First-principles data

We ran r2SCAN ΔSCF on r2SCAN+rVV10 geometries on a surface Ge atom (bonded to H and 2 Ge, and to O of the adsorbate; 1.6 Å below the adsorbate-free surface's top heavy atom) beside reacted O3 (split into O (on Ge) and O2 (on Ge)) on Ge(100)-(2×1):H,OH with one of each on every dimer and all OH along the same edge of the row (coverage 0.78 per nm²) (remark: a 3p hole stands in for the 3d one; other products may be lower) and found that its core-level Ge 3d5/2 binding energy (from the vacuum level of the adsorbate-free surface, calibrated to one measured line) is 34.56 eV, its core-level Ge 3d5/2 binding-energy shift (relative to the substrate's own line) is 0.72 eV, its initial-state part of the Ge 3d5/2 shift (relative to the substrate's own line) is 0.24 eV and its final-state (screening) part of the Ge 3d5/2 shift (relative to the substrate's own line) is 0.48 eV.
We ran PBEsol ΔSCF on r2SCAN+rVV10 geometries on a surface Ge atom (bonded to 2 Ge and Si, and to C of the adsorbate; 0.4 Å below the adsorbate-free surface's top heavy atom) beside reacted InMe3 (split into CH3In (on Ge and Si), CH3 (on Ge) and CH3 (on Si)) on clean p(2×2)-reconstructed Si0.5Ge0.5(100) surface with asymmetric dimers (coverage 0.82 per nm²) (remark: its lab check passed, but had no case like this; one random arrangement of the alloy; a 3p hole stands in for the 3d one; other products may be lower) and found that its core-level Ge 3d5/2 binding energy (from the vacuum level of the adsorbate-free surface, calibrated to one measured line) is 34.13 eV and its core-level Ge 3d5/2 binding-energy shift (relative to the substrate's own line) is 0.20 eV.